Ba1 O6 Sn1 Sr1 Ti1 (space group Pmmm, no. 47) was studied in LDA, where its first-shell Sr bond distance (max.) equals 2.822 Å.
Within PET-MAD-S 1.6 (machine-learned potential), Sb4 Sc2 Zn3 (space group P-43m, no. 215) (at 1 GPa) is found to have an average volume per atom of 28.8 Å³/atom.